Calculations on an O atom (bonded to 1 In and 2 Ga at 1.85 to 2.12 Å) in In-Ga-O in the amorphous phase (In:Ga at. ratio 1:5) (defect-free, melt-quenched sample 7) with HSE06 on r2SCAN geometries (remark: such values missed their lab check; a learned potential made the glass) yield a C_Q (e²qQ/h) of ¹⁷O of 5.85 MHz.
Calculations on an O atom (bonded to 3 Ga; 3.49 Å from the defect) at an O vacancy holding one H (charge +1; as H on metal; the missing O was bonded to 2 In and 2 Ga; nearest metals Ga at 1.9 Å, In at 2.1 Å, In at 2.3 Å, Ga at 2.5 Å and Ga at 3.7 Å) in In-Ga-O in the amorphous phase (In:Ga at. ratio 1:2) with LAK on r2SCAN geometries (remark: such values missed their lab check; a learned potential made the glass; the structure isn't a minimum in HSE06) yield a C_Q (e²qQ/h) of ¹⁷O of 5.74 MHz.
With r2SCAN, we obtain for an O atom (bonded to 3 In at 2.03 to 2.10 Å) in In-Zn-O in the amorphous phase (In:Zn at. ratio 5:1) (defect-free, melt-quenched sample 3) (remark: such values missed their lab check; a learned potential made the glass) a C_Q (e²qQ/h) of ¹⁷O of 4.56 MHz and an electric field gradient asymmetry parameter of 0.59.
Calculations on an O atom (bonded to 4 Zn; 3.46 Å from the defect) at an O vacancy (charge 0; the missing O was bonded to 1 In and 2 Zn; nearest metals In at 1.3 Å, Zn at 1.7 Å, Zn at 2.7 Å, Zn at 2.8 Å and Zn at 3.2 Å) in amorphous In-Ga-Zn-O (In:Ga:Zn = 5:1:6) with LAK on r2SCAN geometries (remark: such values missed their lab check; a learned potential made the glass; includes a lasting rearrangement of the glass) yield a C_Q (e²qQ/h) of ¹⁷O of 1.72 MHz.
With r2SCAN, we obtain for an O atom (bonded to 2 Ga and 1 Zn; 3.31 Å from the defect) at an O vacancy holding one H (charge +1; as H on metal; the missing O was bonded to 2 Ga and 2 Zn; nearest metals Ga at 1.8 Å, Ga at 2.1 Å, Zn at 2.4 Å, Zn at 2.4 Å and Zn at 3.5 Å) in Ga-Zn-O in the amorphous phase (Ga:Zn at. ratio 1:1) (remark: such values missed their lab check; a learned potential made the glass) a C_Q (e²qQ/h) of ¹⁷O of 5.39 MHz and an electric field gradient asymmetry parameter of 0.56.
Calculations on an O atom (bonded to 3 Ga; 3.08 Å from the defect) at an O vacancy (charge +2; the missing O was bonded to 3 Ga; nearest metals Ga at 1.6 Å, Ga at 2.2 Å, Ga at 2.6 Å, Ga at 3.3 Å and Ga at 3.4 Å) in Ga-Zn-O in the amorphous phase (Ga:Zn at. ratio 5:1) with HSE06 on r2SCAN geometries (remark: such values missed their lab check; a learned potential made the glass; includes a lasting rearrangement of the glass) yield a C_Q (e²qQ/h) of ¹⁷O of 5.15 MHz.
With HSE06 on r2SCAN geometries, we obtain for an O atom (bonded to 2 Ga and 1 Zn; 2.56 Å from the defect) at an O vacancy (charge 0; the missing O was bonded to 1 Ga and 3 Zn; nearest metals Ga at 1.6 Å, Zn at 1.7 Å, Zn at 2.6 Å, Zn at 2.8 Å and Ga at 3.2 Å) in amorphous Ga-Zn oxide (Ga:Zn = 1:5) (remark: such values missed their lab check; a learned potential made the glass) a C_Q (e²qQ/h) of ¹⁷O of 4.64 MHz.
With r2SCAN, we obtain for an O atom (bonded to 2 In and 1 Zn at 1.84 to 2.06 Å) in amorphous In-Ga-Zn oxide (In:Ga:Zn = 4:1:1) (defect-free, quenched sample 6) (remark: such values missed their lab check; a learned potential made the glass) a C_Q (e²qQ/h) of ¹⁷O of 5.47 MHz and an electric field gradient asymmetry parameter of 0.66.